First-principles data

DFT (LDA) predicts that P42/nmc tetragonal HfO₂ containing 6.25% lanthanum and 6.25% phosphorus on the metal sites (stress-free, one quasi-random Hf28La2P2O64 cell) (remark: not checked against measurements; the tetragonal cell is distorted, and is tetragonal only on average; the cell is held, and may deform if free) has a mean optical permittivity of 5.01. DFT (LDA) predicts that 3.12 cat.% Ca-doped tetragonal HfO₂ (P42/nmc) with 1.56% compensating plus 3.12% uncompensated vacancies on the O sites (stress-free, one quasi-random Hf31CaO61 cell) (remark: not checked against measurements; the tetragonal cell is distorted, and is tetragonal only on average) has a mean optical permittivity of 5.58. DFT (LDA) gives cation-codoped polar orthorhombic HfO₂ containing Ba (6.25% of cation sites) and Ta (12.5% of cation sites) (stress-free, one quasi-random Hf26Ta4Ba2O64 cell) (remark: not checked against measurements) a mean optical permittivity of 5.32. r²SCAN+rVV10 predicts that P42/nmc tetragonal HfO₂ containing 3.12% aluminum and 3.12% phosphorus on the metal sites (stress-free, one quasi-random Hf30AlPO64 cell) (remark: not checked against measurements; the tetragonal cell is distorted, and is tetragonal only on average) has a mean optical permittivity of 4.65. r²SCAN+rVV10 predicts that P21/c Hf₀.₅Zr₀.₅O₂ co-doped with 3.12% Al on the cation sublattice and 1.56% H on the anion sublattice (stress-free, one quasi-random Zr16Hf15AlO63H cell) (remark: not checked against measurements) has a mean optical permittivity of 4.69. DFT-HSE06 gives P21/c HfO₂ with 9.38% of the cations replaced by La and 9.38% by V (stress-free, one quasi-random Hf26La3V3O64 cell) (remark: not checked against measurements) a mean optical permittivity of 4.44. r²SCAN+rVV10 gives polar orthorhombic (Pca21) ZrO2 with N on 3.12% of the anion sites and Cl on 3.12% of the anion sites (stress-free, Zr32O60N2Cl2 cell) (remark: not checked against measurements) a mean optical permittivity of 5.22. DFT-HSE06 gives Ti-substituted Pca2₁ Hf₀.₇₅Zr₀.₂₅O₂, 6.25% of cation sites (stress-free, one quasi-random Hf23Zr7Ti2O64 cell) (remark: not checked against measurements) a mean optical permittivity of 4.56. DFT-HSE06 gives tetragonal (P42/nmc) HfO2 with Sc on 9.38% of the cation sites and V on 9.38% of the cation sites (stress-free, one quasi-random Hf26Sc3V3O64 cell) (remark: not checked against measurements; the tetragonal cell is distorted, and is tetragonal only on average; the cell is held, and may deform if free) a mean optical permittivity of 4.55. DFT-HSE06 predicts that monoclinic (P21/c) Hf0.5Zr0.5O2 with Sc on 6.25% of the cation sites and P on 6.25% of the cation sites (stress-free, one quasi-random Hf14Zr14Sc2P2O64 cell) (remark: not checked against measurements) has a mean optical permittivity of 4.23. DFT-HSE06 gives P21/c monoclinic Hf₀.₅Zr₀.₅O₂ with 6.25% La and 6.25% Gd cation-site substitution and 3.12% compensating O-site vacancies (stress-free, one quasi-random Hf14Zr14La2Gd2O62 cell) (remark: not checked against measurements) a mean optical permittivity of 4.32. DFT-PBEsol predicts that 3.12 cat.% Mg-doped tetragonal HfO₂ (P42/nmc) with 1.56% compensating plus 3.12% uncompensated vacancies on the O sites (stress-free, one quasi-random Hf31MgO61 cell) (remark: not checked against measurements; the tetragonal cell is distorted, and is tetragonal only on average; the cell is held, and may deform if free; the atoms moved further after the cell was relaxed, which leaves some stress) has a mean optical permittivity of 5.46.